- La2Au2Ga [P4/mbm], recoil-free γ-ray resonance absorption by gold-197: DFT (r2SCAN) quadrupole splitting (Au) 2.71 mm/s, field gradient Vzz (Au) 25.4 ×10²¹ V/m², field gradient's asymmetry (Au) 0.13
- Pd3IrTe8 [C2/m], recoil-free γ-ray resonance absorption by iridium-193: r2SCAN+rVV10 quadrupole splitting (Ir) 1.39 mm/s, field gradient Vzz (Ir) 8.88 ×10²¹ V/m², field gradient's asymmetry (Ir) 0.32
- HfZrAgAu [P4mm], 197Au Mössbauer spectrum: DFT (r2SCAN) quadrupole splitting (Au) -2.02 mm/s, field gradient Vzz (Au) -19.0 ×10²¹ V/m², field gradient's asymmetry (Au) 0.00
- Sr4Au2Bi5 [P2/m], recoil-free γ-ray resonance absorption by gold-197: r2SCAN+rVV10 quadrupole splitting (Au) 4.36 mm/s, field gradient Vzz (Au) 39.3 ×10²¹ V/m², field gradient's asymmetry (Au) 0.54
- Ag5Au [P4/mmm], recoil-free γ-ray resonance absorption by gold-197: DFT (r2SCAN) quadrupole splitting (Au) 0.51 mm/s, field gradient Vzz (Au) 4.83 ×10²¹ V/m², field gradient's asymmetry (Au) 0.00
- BaIr4Bi12 [Im-3], 193Ir Mössbauer spectrum: r2SCAN+rVV10 quadrupole splitting (Ir) 0.10 mm/s
- Sc2RhAu [P4/mmm], recoil-free γ-ray resonance absorption by gold-197: DFT (r2SCAN) quadrupole splitting (Au) 0.14 mm/s, field gradient Vzz (Au) 1.32 ×10²¹ V/m², field gradient's asymmetry (Au) 0.00
- LaIrGeP [P4/nmm], 193Ir Mössbauer spectrum: DFT (r2SCAN) quadrupole splitting (Ir) 0.39 mm/s, field gradient Vzz (Ir) 2.53 ×10²¹ V/m², field gradient's asymmetry (Ir) 0.00
- CsAu [Cmcm], recoil-free γ-ray resonance absorption by gold-197: DFT (r2SCAN) quadrupole splitting (Au) 2.13 mm/s, field gradient Vzz (Au) 18.8 ×10²¹ V/m², field gradient's asymmetry (Au) 0.65
- Ti2NbIr [P4_2/mmc], recoil-free γ-ray resonance absorption by iridium-193: DFT (r2SCAN) quadrupole splitting (Ir) 1.02 mm/s, field gradient Vzz (Ir) 6.40 ×10²¹ V/m², field gradient's asymmetry (Ir) 0.48
- Tb3Ir2Ge3 [Cmcm], recoil-free γ-ray resonance absorption by iridium-193: DFT (r2SCAN) quadrupole splitting (Ir) 4.12 mm/s, field gradient Vzz (Ir) 26.7 ×10²¹ V/m², field gradient's asymmetry (Ir) 0.08
- ScIrGa2 [P2_1/m], recoil-free γ-ray resonance absorption by iridium-193: DFT (r2SCAN) quadrupole splitting (Ir) 2.04 mm/s, field gradient Vzz (Ir) 13.0 ×10²¹ V/m², field gradient's asymmetry (Ir) 0.32
- Hf3Co2Ir [P4/mmm], recoil-free γ-ray resonance absorption by iridium-193: DFT (r2SCAN) quadrupole splitting (Ir) -2.34 mm/s, field gradient Vzz (Ir) -15.2 ×10²¹ V/m², field gradient's asymmetry (Ir) 0.00
- Sc3AuN [C2/c], recoil-free γ-ray resonance absorption by gold-197: DFT (r2SCAN) quadrupole splitting (Au) -1.20 mm/s, field gradient Vzz (Au) -11.3 ×10²¹ V/m², field gradient's asymmetry (Au) 0.02
- CaIr3Si7 [R-3c], recoil-free γ-ray resonance absorption by iridium-193: DFT (r2SCAN) quadrupole splitting (Ir) -0.93 mm/s, field gradient Vzz (Ir) -5.27 ×10²¹ V/m², field gradient's asymmetry (Ir) 0.95
- AuSnIrSe3 [Cmcm], recoil-free γ-ray resonance absorption by iridium-193: DFT (r2SCAN) quadrupole splitting (Ir) 2.27 mm/s, field gradient Vzz (Ir) 13.6 ×10²¹ V/m², field gradient's asymmetry (Ir) 0.72
- Ta4AuGaC2 [P-6m2], recoil-free γ-ray resonance absorption by gold-197: DFT (r2SCAN) quadrupole splitting (Au) -4.13 mm/s, field gradient Vzz (Au) -39.0 ×10²¹ V/m², field gradient's asymmetry (Au) 0.00
- Ta5W4Au [P4/mmm], recoil-free γ-ray resonance absorption by gold-197: DFT (r2SCAN) quadrupole splitting (Au) -1.11 mm/s, field gradient Vzz (Au) -10.4 ×10²¹ V/m², field gradient's asymmetry (Au) 0.00
- Pd3AuSn2 [P-3m1], recoil-free γ-ray resonance absorption by gold-197: DFT (r2SCAN) quadrupole splitting (Au) -0.85 mm/s, field gradient Vzz (Au) -7.97 ×10²¹ V/m², field gradient's asymmetry (Au) 0.00
- Ti2MoAu2 [Cmmm], 197Au Mössbauer spectrum: DFT (r2SCAN) quadrupole splitting (Au) -3.40 mm/s, field gradient Vzz (Au) -28.4 ×10²¹ V/m², field gradient's asymmetry (Au) 0.91
- Fe2Pd8Au [C2/m], recoil-free γ-ray resonance absorption by gold-197: DFT (r2SCAN) quadrupole splitting (Au) -0.42 mm/s, field gradient Vzz (Au) -3.77 ×10²¹ V/m², field gradient's asymmetry (Au) 0.56
- IrPd3 [I4/mmm], recoil-free γ-ray resonance absorption by iridium-193: DFT (r2SCAN) quadrupole splitting (Ir) 0.91 mm/s, field gradient Vzz (Ir) 5.88 ×10²¹ V/m², field gradient's asymmetry (Ir) 0.00
- Au2InSb [P-6m2], recoil-free γ-ray resonance absorption by gold-197: DFT (r2SCAN) quadrupole splitting (Au) -1.34 mm/s, field gradient Vzz (Au) -12.6 ×10²¹ V/m², field gradient's asymmetry (Au) 0.00
- AuAlBi [P4/nmm], recoil-free γ-ray resonance absorption by gold-197: DFT (r2SCAN) quadrupole splitting (Au) -0.16 mm/s, field gradient Vzz (Au) -1.55 ×10²¹ V/m², field gradient's asymmetry (Au) 0.00
- NiAuAl [I4mm], recoil-free γ-ray resonance absorption by gold-197: DFT (r2SCAN) quadrupole splitting (Au) -1.37 mm/s, field gradient Vzz (Au) -13.0 ×10²¹ V/m², field gradient's asymmetry (Au) 0.00
- BaIr6Al12 [R-3m], 193Ir Mössbauer spectrum: DFT (r2SCAN) quadrupole splitting (Ir) -1.53 mm/s, field gradient Vzz (Ir) -9.23 ×10²¹ V/m², field gradient's asymmetry (Ir) 0.68
- ZrIr2Zn [P4/mmm], 193Ir Mössbauer spectrum: DFT (r2SCAN) quadrupole splitting (Ir) -3.25 mm/s, field gradient Vzz (Ir) -21.1 ×10²¹ V/m², field gradient's asymmetry (Ir) 0.00
- Mg3IrIn3 [P6_3/mmc], recoil-free γ-ray resonance absorption by iridium-193: DFT (r2SCAN) quadrupole splitting (Ir) -1.09 mm/s, field gradient Vzz (Ir) -7.09 ×10²¹ V/m², field gradient's asymmetry (Ir) 0.00
- ErAuAl [Pnma], 197Au Mössbauer spectrum: DFT (r2SCAN) quadrupole splitting (Au) 1.37 mm/s, field gradient Vzz (Au) 12.0 ×10²¹ V/m², field gradient's asymmetry (Au) 0.69
- YPdPtAu [Pmmm], recoil-free γ-ray resonance absorption by gold-197: DFT (r2SCAN) quadrupole splitting (Au) -1.49 mm/s, field gradient Vzz (Au) -12.3 ×10²¹ V/m², field gradient's asymmetry (Au) 0.96
- NaIrTl2H6 [P-3m1], recoil-free γ-ray resonance absorption by iridium-193: DFT (r2SCAN) quadrupole splitting (Ir) -0.99 mm/s, field gradient Vzz (Ir) -6.45 ×10²¹ V/m², field gradient's asymmetry (Ir) 0.00
- GdIrCu [Imma], recoil-free γ-ray resonance absorption by iridium-193: DFT (r2SCAN) quadrupole splitting (Ir) -5.07 mm/s, field gradient Vzz (Ir) -31.4 ×10²¹ V/m², field gradient's asymmetry (Ir) 0.55